Calculated properties

Compound	System	Method	Remark	Result
a single Bi adatom at an A step (with a square microfacet) of Hf(0001)	-	transition-state theory on PBEsol	the same calculation in r2SCAN+rVV10 missed its lab check on barriers; only a scale, as the barrier is under 3 kT	rate per path of hopping on the terrace (100 °C) 6.5e+10 s⁻¹; rate per path of hopping on the terrace (250 °C) 1.4e+11 s⁻¹; rate per path of hopping on the terrace (400 °C) 2.2e+11 s⁻¹
alpha-Al2O3	Zr substitutional on Al paired with a La substitutional on Al (ZrAl–LaAl), charge +2, spin 1/2, about C1 symmetry, nucleus: O with 4 Al at 1.83 to 1.97 Å, 2.73 Å from the atom with the most spin	r2SCAN on HSE06 geometries	-	quadrupole coupling eQVzz/h of ¹⁷O 1.97 MHz; net spin on the atom (in its Voronoi cell) 0.032 electrons
α-cristobalite SiO2(101) with 4.9 single silanols per nm²	band of the Si-O stretch of OH bonded to Si (mixed with the motion of the slab's own bonds; the higher in wavenumber of 2 such; 2 modes per cell) at the reacting site after the step O-SiMe3* + ZrCl4 → O-ZrCl3* + SiMe3Cl (earlier: SiMe3(NMe2) binds at O-H and loses NMe2 as HNMe2), 1.6 nm² cell	DFT (PBEsol)	not checked against measurements; the product may have lower forms	infrared intensity (per cell, field normal to the surface) 5.5 km/mol
a-InGaZnO (In:Ga:Zn = 1:3:6)	O atom (bonded to 1 Ga and 2 Zn; 3.51 Å from the defect) at interstitial H (charge -1; as a hydroxyl; nearest metals Zn at 2.6 Å, Zn at 2.6 Å, Zn at 2.6 Å, Ga at 2.7 Å and Zn at 2.7 Å)	DFT (r2SCAN)	such values missed their lab check; a learned potential made the glass; metals trap two of the electrons, and in HSE06 such forms are almost never as stable as charge +1; includes a lasting rearrangement of the glass	quadrupole coupling C_Q of ¹⁷O -4.94 MHz; field-gradient asymmetry η 0.80